wurtzite CdSe in P63mc, +1.6% biaxial strain in the (11-20) plane by r2SCAN -> εzz (z normal to the (11-20) plane) -1.720 %
SrCsH2F in P4/mmm, (001) in-plane biaxial strain of +1% by MN15 -> theoretical minimum direct band gap 5.137 eV
In2Mg6N in Fm-3m by HSE06 -> DOS near EF (about ±0.2 eV) 0.397 states/eV per atom
Ba6InGaO10 in I-42m, +3% biaxial strain in the (001) plane by OFR2 -> DOS near EF (about ±0.4 eV) 1.140 states/eV per atom